RPBE on rescaled r2SCAN geometries predicts that an extra F atom in amorphous W36Si14N50 (mean over cells, most stable site half filled in equilibrium with ideal F2 gas) (remark: not checked against measurements; the glass itself settled at a site, which makes this unsure; a most stable site has a host atom moved to another place, and a lower one may have been missed; a cell of the glass isn't fully settled; a learned potential made the glass) has a log₁₀(P_gas/1 bar) at T = 25 °C of -113.1, a log₁₀(P_gas/1 bar) at T = 100 °C of -88.6 and a log₁₀(P_gas/1 bar) at T = 400 °C of -45.3.
PBEsol on rescaled r2SCAN geometries gives an extra O atom in amorphous Cu50Ta50 (mean over cells, most stable site half filled in equilibrium with ideal triplet O2 gas) (remark: not checked against measurements; the glass itself settled at a site, which makes this unsure; a most stable site has a host atom moved to another place, and a lower one may have been missed; a learned potential made the glass) a log₁₀(P_gas/1 bar) at T = 25 °C of -127.6, a log₁₀(P_gas/1 bar) at T = 100 °C of -100.1 and a log₁₀(P_gas/1 bar) at T = 400 °C of -51.3.
r2SCAN meta-GGA gives an extra O atom in amorphous Ti38B25N37 (mean over cells, most stable site half filled in equilibrium with ideal triplet O2 gas) (remark: not checked against measurements; a cell of the glass isn't fully settled; a most stable site has a host atom moved to another place, and a lower one may have been missed; a site's energy may be too low, if the glass itself settled; a learned potential made the glass) a log₁₀(P_gas/1 bar) at T = 25 °C of -148.6, a log₁₀(P_gas/1 bar) at T = 100 °C of -116.9 and a log₁₀(P_gas/1 bar) at T = 400 °C of -60.7.
r2SCAN meta-GGA predicts that an excess argon atom in a-WSi2 (mean over cells, most stable site half filled in equilibrium with ideal Ar gas) (remark: not checked against measurements; a site's energy may be too low, if the glass itself settled; a cell of the glass isn't fully settled; a most stable site has a host atom moved to another place, and a lower one may have been missed; a learned potential made the glass) has a log₁₀(P_gas/1 bar) at T = 25 °C of 79.8, a log₁₀(P_gas/1 bar) at T = 100 °C of 65.1 and a log₁₀(P_gas/1 bar) at T = 400 °C of 39.1.